Crystal; Symmetry; Theory; Result; expt.
V₃TiO; P4/nmm, tetragonal; r2SCAN meta-GGA; "ρ_calc 6.06 g/cm^3; cohesive energy E_c 5.44 eV/atom; DOS at the Fermi level 1.02 per eV per atom"; -
(NO2)SbF6; Cmmm; rev-vdW-DF2; "ρ_calc 3.33 g/cm^3; energy relative to competing phases -80 meV/atom"; -
RuBeP; Pnma; DFT (PBEsol); "ρ_calc 6.99 g/cm^3; DOS at the Fermi level 0.56 per eV per atom"; -
Fe₂CuS₃; Cmc2₁, orthorhombic; r2SCAN meta-GGA; "ρ_calc 4.09 g/cm^3; energy relative to competing phases 46 meV/atom; cohesive energy E_c 4.19 eV/atom"; Fe2CuS3 (cubanite, Pnma): density = 4.026 g/cm³ (X-ray density)
AlMg₂BiTe₂; P3m1, trigonal; r2SCAN+rVV10; "ρ_calc 4.55 g/cm^3; energy relative to competing phases 40 meV/atom; cohesive energy E_c 3.13 eV/atom"; -
ScZrInN; P63mc; r2SCAN meta-GGA; "ρ_calc 6.36 g/cm^3; energy relative to competing phases 9 meV/atom; cohesive energy E_c 5.54 eV/atom; DOS at the Fermi level 0.22 per eV per atom"; -
SF₇B; Pnma, orthorhombic; r2SCAN meta-GGA; "ρ_calc 2.43 g/cm^3; energy relative to competing phases -33 meV/atom; cohesive energy E_c 4.02 eV/atom"; -
Si₃PON₅; Pc, monoclinic; r2SCAN meta-GGA; "ρ_calc 2.90 g/cm^3; energy relative to competing phases 9 meV/atom; cohesive energy E_c 5.72 eV/atom"; -
NbTiDyCaO₄N₂; Pc, monoclinic; r2SCAN meta-GGA; "ρ_calc 6.08 g/cm^3; energy relative to competing phases 40 meV/atom"; -
MgSb2; I4122; r2SCAN meta-GGA; "ρ_calc 4.74 g/cm^3; energy relative to competing phases 28 meV/atom; cohesive energy E_c 2.53 eV/atom"; -
ZnPt₅As; P4/mmm, tetragonal; r2SCAN meta-GGA; "ρ_calc 16.90 g/cm^3; energy relative to competing phases -6 meV/atom; cohesive energy E_c 5.01 eV/atom; DOS at the Fermi level 0.45 per eV per atom"; -
ScLu₃O₆; Ia-3, cubic; r2SCAN meta-GGA; "ρ_calc 8.27 g/cm^3; energy relative to competing phases 10 meV/atom; cohesive energy E_c 7.26 eV/atom"; -
NiTi₃N; Cmcm, orthorhombic; r2SCAN meta-GGA; "ρ_calc 5.67 g/cm^3; cohesive energy E_c 5.75 eV/atom; DOS at the Fermi level 0.57 per eV per atom"; -
KSbTe₂; Fd-3m, cubic; r2SCAN meta-GGA; "ρ_calc 4.86 g/cm^3; energy relative to competing phases 28 meV/atom; cohesive energy E_c 2.57 eV/atom"; -
GaCo; R-3m, rhombohedral; r2SCAN meta-GGA; "ρ_calc 8.81 g/cm^3; energy relative to competing phases 33 meV/atom; cohesive energy E_c 3.94 eV/atom; DOS at the Fermi level 0.42 per eV per atom"; -
LaTaO4; P2/c; r2SCAN meta-GGA; "ρ_calc 7.69 g/cm^3; energy relative to competing phases 6 meV/atom; cohesive energy E_c 7.39 eV/atom"; -